First-principles data

Task: estimate the r²SCAN+rVV10 result for the band of the C-H stretch of CH3 bonded to N (the lower in wavenumber of 2 such; one mode per cell) at the reacting site after the step N-H* + Hf(NEtMe)4 → N-Hf(NEtMe)3* + HNEtMe on α-cristobalite SiO2(101) with 4.9 NH2 per nm² (1.6 nm² cell) (remark: one of several forms of this termination; the product may have lower forms).
Answer: ⟨d⟩ of the stretching bonds 1.104 angstrom and Cartesian interatomic force constant along the bond 26.6 eV/Å²